{"formula": "Fe1 Sb1 Y4", "sg": "C2/c, #15", "xc": "r2SCAN", "average Bader charge of Y [e]": 1.12, "average Bader charge of Fe [e]": -2.30, "average Bader charge of Sb [e]": -2.17}
{"formula": "SrHAt", "sg": "P4/nmm", "xc": "r2SCAN+rVV10", "average Bader charge of Sr [e]": 1.50, "average Bader charge of H [e]": -0.76, "average Bader charge of At [e]": -0.75}
{"formula": "Co1 Ga1 Hf4", "sg": "P4/mcc, #124", "xc": "r2SCAN", "average Bader charge of Hf [e]": 0.87, "average Bader charge of Co [e]": -1.99, "average Bader charge of Ga [e]": -1.48}
{"formula": "MgTiWO6", "sg": "P-31c", "xc": "r2SCAN", "average Bader charge of Mg [e]": 1.79, "average Bader charge of Ti [e]": 2.33, "average Bader charge of W [e]": 3.14, "average Bader charge of O [e]": -1.21}
{"formula": "Sc6PdZn3", "sg": "P21/m", "xc": "r2SCAN", "average Bader charge of Sc [e]": 1.30, "average Bader charge of Pd [e]": -2.44, "average Bader charge of Zn [e]": -1.80}
{"formula": "Ca8 N5", "sg": "F-43m, #216", "xc": "r2SCAN", "average Bader charge of Ca [e]": 1.35, "average Bader charge of N [e]": -2.05}
{"formula": "Cs4 Np3 O10", "sg": "I4/mmm, #139", "xc": "r2SCAN+U", "average Bader charge of Cs [e]": 0.84, "average Bader charge of Np [e]": 2.71, "average Bader charge of O [e]": -1.15}
{"formula": "Mg6 Sr1 Zn6", "sg": "Immm, #71", "xc": "r2SCAN", "average Bader charge of Sr [e]": 1.20, "average Bader charge of Zn [e]": -1.42}
{"formula": "ortho-II Ba4Y2Cu6O13", "xc": "r2SCAN", "average Bader charge of Ba [e]": 1.54, "average Bader charge of Y [e]": 2.24, "average Bader charge of Cu [e]": 0.98, "average Bader charge of O [e]": -1.27}
{"formula": "As1 At1 O5", "sg": "Cc, #9", "xc": "r2SCAN", "average Bader charge of As [e]": 2.87, "average Bader charge of At [e]": 2.93, "average Bader charge of O [e]": -1.16}
{"formula": "Cu3 Sb4 U3", "sg": "I-43d, #220", "xc": "r2SCAN", "average Bader charge of U [e]": 1.48, "average Bader charge of Cu [e]": -0.41, "average Bader charge of Sb [e]": -0.81}
{"formula": "MoNi3Pd3", "sg": "P63/m", "xc": "r2SCAN", "average Bader charge of Mo [e]": 0.90, "average Bader charge of Ni [e]": -0.06, "average Bader charge of Pd [e]": -0.24}
{"formula": "pyrite-type PdSb2", "xc": "r2SCAN", "average Bader charge of Pd [e]": -0.53, "average Bader charge of Sb [e]": 0.27}
{"formula": "SmNi2Ge2", "sg": "I4/mmm", "xc": "r2SCAN", "average Bader charge of Sm [e]": 1.60, "average Bader charge of Ni [e]": -0.33, "average Bader charge of Ge [e]": -0.46}
{"formula": "Mg2 Rh2 Si1", "sg": "P4/mbm, #127", "xc": "r2SCAN", "average Bader charge of Mg [e]": 1.57, "average Bader charge of Rh [e]": -1.90, "average Bader charge of Si [e]": 0.66}
{"formula": "Cl1 O2 Rb5", "sg": "I4/mcm, #140", "xc": "r2SCAN+rVV10", "average Bader charge of Rb [e]": 0.77, "average Bader charge of O [e]": -1.49, "average Bader charge of Cl [e]": -0.86}